{"compound": "rhombohedral Al1 N2 Sc1", "space_group": "No. 166", "system": "(0001) in-plane biaxial strain of +3%, no out-of-plane cell relaxation", "method": "r2SCAN-L", "E(ε) − E(0) [meV atom⁻¹]": 29.77, "mean in-plane normal stress in the tension-positive convention [GPa]": 15.97}
{"compound": "rhombohedral Ba1 La2 O6 Sn1", "space_group": "No. 146", "system": "ε_[0001] = +3%, uniaxial", "method": "r2SCAN+SOC", "E(ε) − E(0) [meV atom⁻¹]": 3.213, "longitudinal stress in uniaxial tension (+) or compression (−) [GPa]": 2.058}